Formula	System	Functional	Remark	Initial-state contribution to the O 1s binding energy shift from the average over O atoms in the defect-free film [eV]	ΔE_B(O 1s, initial state) with respect to the same site in the defect-free cell [eV]
amorphous form of InGaZnO4	O atom (bonded to 1 In, 1 Ga and 2 Zn; 3.91 Å from the defect) at interstitial H (charge -1; as a hydroxyl; nearest metals Ga at 2.4 Å, Ga at 2.5 Å, Zn at 2.8 Å, Ga at 2.9 Å and Ga at 3.1 Å)	DFT-r2SCAN	not checked against measurements; a learned potential made the glass; metals trap two of the electrons, and in HSE06 such forms are almost never as stable as charge +1; without the cell's charged background, about 0.2 eV higher per unit of positive charge; with the core hole its sign may differ	0.20	-0.59